First-principles data

PET-OMat-S (machine-learned potential) gives Mn2Fe2Pd5PtNi6 (Fmmm, no. 69) a volume of 13 Å³/atom.

r²SCAN predicts that Ba2Cu2BiS5 (C2/m, no. 12) has a volume of 24 Å³/atom.